1. F-covered monoclinic ZrO2(-111), 18.0 F atoms/nm², reaction Zr(SCH3)4* → Zr vacancy + Zr(SCH3)4(g) at a top Zr atom (originally bonded to 6 F; already out on the surface, 6.4 Å from its lattice site), surface: rebuilt, cell area: 1.33 nm²: RPBE//r2SCAN+rVV10 (remark: not checked against measurements; a state may be metastable; includes a rearrangement of the surface; the surface has many rebuilt forms, and lower ones may exist; the surface is metastable, as it has a lower form) E_des(etch product) 0.41 eV
2. α-AlF3(01-12), six-coordinated site, reaction Al(acac)2* + F* → Al vacancy + AlF(acac)2(g) at a top Al atom (originally bonded to 6 F), lateral cell area of 1.92 nm²: HSE06-D3(BJ)//r2SCAN+rVV10 (remark: not checked against measurements; a state may be metastable) E_des(etch product) 5.32 eV